First-principles data

3C-SiC, N substituting for C paired with a Si vacancy, 3C polytype, charge -1, spin 1, about C3v symmetry, nucleus: Si with 4 C at 1.83 to 1.91 Å, 1.83 Å from the atom with the most spin, mean of 6 alike by HSE06 (remark: the isotropic part lacks core polarization) -> ²⁹Si a_iso 11.2 MHz, ²⁹Si dipolar hyperfine coupling T (A∥ = a_iso + 2T) -0.45 MHz